GaCrS3 (Fddd) | DFT-PBE | maximum local magnetic moment: 2.56 μ_B | magnetic polarization J: 0.00 T | energy of the lowest non-ferromagnetic order relative to the ferromagnetic state: -12 meV per magnetic atom
MnFe3Co (P4/mmm) | DFT (r2SCAN) (remark: the magnetic order is undecided) | maximum local magnetic moment: 3.25 μ_B | magnetic polarization J: 2.26 T | abs((N_↑ − N_↓)/(N_↑ + N_↓)) at E_F: 4 % | energy of the lowest non-ferromagnetic order relative to the ferromagnetic state: 57 meV per magnetic atom
MgFeCrO4 (Imma) | r²SCAN+U | maximum local magnetic moment: 3.77 μ_B | magnetic polarization J: 0.32 T | energy of the lowest non-ferromagnetic order relative to the ferromagnetic state: -119.6 meV per magnetic atom
Lu2Mn3O6 (P-1) | r²SCAN+U | maximum local magnetic moment: 4.21 μ_B | magnetic polarization J: 0.00 T | energy of the lowest non-ferromagnetic order relative to the ferromagnetic state: -35 meV per magnetic atom
Li2Fe2OSe3 (Pc) | DFT (r2SCAN) | maximum local magnetic moment: 3.28 μ_B | magnetic polarization J: 0.00 T | energy of the lowest non-ferromagnetic order relative to the ferromagnetic state: -424 meV per magnetic atom
A-site-ordered perovskite Cu3CdMn4O12 | DFT (r2SCAN) | maximum local magnetic moment: 2.42 μ_B | magnetic polarization J: 0.57 T | energy of the lowest non-ferromagnetic order relative to the ferromagnetic state: 15 meV per magnetic atom
AcNpO4 (P2_1/c) | DFT-PBEsol (remark: the magnetic order is undecided) | maximum local magnetic moment: 1.70 μ_B | magnetic polarization J: 0.25 T | energy of the lowest non-ferromagnetic order relative to the ferromagnetic state: 1 meV per magnetic atom
Os3Al (Fm-3m) | DFT (r2SCAN) | maximum local magnetic moment: 0.92 μ_B | magnetic polarization J: 0.29 T | abs((N_↑ − N_↓)/(N_↑ + N_↓)) at E_F: 29 % | energy of the lowest non-ferromagnetic order relative to the ferromagnetic state: 17 meV per magnetic atom
PaPtSn (P-62m) | DFT (r2SCAN) | maximum local magnetic moment: 0.88 μ_B | magnetic polarization J: 0.20 T | abs((N_↑ − N_↓)/(N_↑ + N_↓)) at E_F: 35 % | energy of the lowest non-ferromagnetic order relative to the ferromagnetic state: 7.7 meV per magnetic atom
CuFeCl6 (R3) | r²SCAN+U+rVV10 | maximum local magnetic moment: 4.04 μ_B | magnetic polarization J: 0.00 T | energy of the lowest non-ferromagnetic order relative to the ferromagnetic state: -3 meV per magnetic atom
AgVF7 (P2_1/m) | r²SCAN+U | maximum local magnetic moment: 0.12 μ_B | magnetic polarization J: 0.01 T | abs((N_↑ − N_↓)/(N_↑ + N_↓)) at E_F: 52 % | energy of the lowest non-ferromagnetic order relative to the ferromagnetic state: 4 meV per magnetic atom
Rb2MnTiCl6 (C2/m) | hybrid DFT (HSE06) | maximum local magnetic moment: 4.43 μ_B | magnetic polarization J: 0.00 T | energy of the lowest non-ferromagnetic order relative to the ferromagnetic state: -4 meV per magnetic atom